r2SCAN meta-GGA run on barium aluminum tin germanide Ba3Al2SnGe (space group No. 44) finished: interband ε_2 at 0.5 eV = 4.9, interband ε_2 at 0.75 eV = 8.4, interband ε_2 at 1 eV = 10, interband ε_2 at 1.25 eV = 11, interband ε_2 at 1.5 eV = 12, interband ε_2 at 2 eV = 13
HSE06 hybrid DFT run on Gd2TeS2 (space group No. 164) finished: calculated E_g (direct) = 2.57 eV, calculated energy gap including spin-orbit interaction = 2.33 eV